Calculated properties

When NF$_3$ adsorbate on the clean (0001) surface of titanium (molecular adsorption, coverage 0.84 nm⁻²) is calculated with rev-vdW-DF2 (remark: the program warned about an electronic state; at best metastable, as a reacted form is lower in r2SCAN+rVV10), the length of the shortest adsorbate-to-surface N-Ti bond is 2.25 angstrom.

We ran r2SCAN+rVV10 on HNEt2 adsorbed on bare anatase TiO2(101) (coverage 0.86 per nm², intact) and found that its length of the shortest adsorbate-to-surface N-Ti bond is 2.28 angstrom, its largest change in C-N bond length on adsorption is 0.042 angstrom and its largest change in C-H bond length on adsorption is -0.015 angstrom.

We ran rev-vdW-DF2 on Ta(NtBu)(NEt2)3 adsorbed on bare C54-TiSi2(001) (molecular adsorption, coverage 0.64 nm⁻²) (remark: partly dissociated, with a bond stretched by over 18%; the thin slab distorts; the surface is metastable, as it has a lower form; at best metastable, as a reacted form is lower in r2SCAN+rVV10; a bond of the surface opens) and found that its length of the shortest adsorbate-to-surface N-Ti bond is 2.09 angstrom.

We ran vdW-DF2 on NH$_2$ adsorbed at the bare (100) facet of TiN (molecular adsorption, coverage 0.86 nm⁻²) and found that its length of the shortest adsorbate-to-surface N-Ti bond is 1.97 angstrom.